DFT results

| compound | symmetry | method | remark | highest optical phonon frequency at Γ [cm⁻¹] |
|---|---|---|---|---|
| V3Mo3Al | P-1 | MACE-MPA-0 (machine-learned potential) | without LO-TO splitting | 346 |
| Co8Ga | I4/mmm, No. 139 | PET-OMat-S (machine-learned potential) | without LO-TO splitting | 263 |
| Ba2LaRhO6 | Fm-3m, No. 225 | DFT-PBEsol | without LO-TO splitting | 737 |
| Mn2Fe3Ni2 | C2/m, No. 12 | MEAM (force field) | not the ground state; without LO-TO splitting | 257 |
| CuInSn | R-3m, No. 166 | DFT-PBEsol | without LO-TO splitting | 160 |
| MnVSb2O8 | Cmmm, No. 65 | SevenNet-l3i5 (machine-learned potential) | without LO-TO splitting | 712 |
| ScAuAgGa | F-43m, No. 216 | PET-OMAD-S (machine-learned potential) | without LO-TO splitting | 210 |
| LaAuIn | Pnma, No. 62 | PET-OMAD-S (machine-learned potential) | without LO-TO splitting | 169 |
| BeZn2SSe2 | Imm2, No. 44 | MACE-MPA-0 (machine-learned potential) | without LO-TO splitting | 497 |
| Ni2Se3S | C2/m, No. 12 | rVV10 | without LO-TO splitting | 290 |
| InGaAl3P5 | R3m, No. 160 | DFT-PBEsol | without LO-TO splitting | 459 |
| BaSr3Pd | I4mm | PET-OMAD-S (machine-learned potential) | without LO-TO splitting | 135 |
| SrIr2In2 | I4/mmm, No. 139 | DFT-PBEsol | without LO-TO splitting | 212 |
| Ge2PtS2Te2 | C2/m, No. 12 | PET-OMAD-S+D3(BJ) (machine-learned potential) | doubtful: it relaxed to a cell whose proportions differ from the given one's by over 8%; without LO-TO splitting | 332 |
| Ti4GaAlN2 | P-6m2, No. 187 | PET-OMAD-S (machine-learned potential) | without LO-TO splitting | 614 |
| MgSn2As2 | R-3m | MACE-MPA-0 (machine-learned potential) | without LO-TO splitting | 175 |
| LaYGa2Al2 | P-3m1 | DFT-PBEsol | without LO-TO splitting | 348 |
| Nb2Mo | I4/mmm, No. 139 | MACE-MPA-0 (machine-learned potential) | without LO-TO splitting | 222 |
| SrMgAg | Pnma, No. 62 | PET-MAD-S 1.6 (machine-learned potential) | without LO-TO splitting | 200 |
| BaGaAl | P4/nmm, No. 129 | MACE-MPA-0 (machine-learned potential) | without LO-TO splitting | 227 |
| Co3Pd | P63/mmc, No. 194 | DFT-PBEsol | without LO-TO splitting | 280 |
| MgAg3ZnGa | P21/m, No. 11 | DFT-PBEsol | without LO-TO splitting | 247 |
| BaLaS2F | P4/nmm | DFT-PBEsol | without LO-TO splitting | 365 |
| CaTlTeI | R3m, No. 160 | DFT (LDA) | without LO-TO splitting | 201 |
| Ga4BAs4Sb | R3m, No. 160 | DFT-PBEsol | without LO-TO splitting | 608 |
| Cs2SnBrI3 | Immm, No. 71 | DFT-PBEsol | without LO-TO splitting | 92 |
| Ni2CuAl | Pmmm | PET-OMat-S (machine-learned potential) | without LO-TO splitting | 331 |
| VMn2As | Fm-3m, No. 225 | DFT-PBEsol | without LO-TO splitting | 321 |
| Hf2Ta3 | C2/m, No. 12 | DFT-PBEsol | without LO-TO splitting | 141 |
| CsKO | C2/m, No. 12 | DFT-r2SCAN | doubtful: it relaxed to a cell whose proportions differ from the given one's by over 8%; without LO-TO splitting | 300 |
| Mg2BrI3 | Pm, No. 6 | rVV10 | without LO-TO splitting | 258 |
| Ga5P2AsSb2 | Imm2, No. 44 | MACE-MPA-0 (machine-learned potential) | without LO-TO splitting | 328 |